A-lanthanum sesquioxide, defect pair of Y incorporated on the La sublattice and Zr incorporated on the La sublattice, charge 0, spin 1/2, about Cs symmetry, nucleus: La with 7 O at 2.37 to 2.97 Å, 3.62 Å from the atom with the most spin, mean of 2 alike by DD-PBE0 on HSE06 geometries (remark: this charge is never the stable one; the isotropic part lacks core polarization) → ¹³⁹La Fermi contact hyperfine coupling -11.5 MHz, b(¹³⁹La) (A∥ = a<sub>iso</sub> + 2b) 3.75 MHz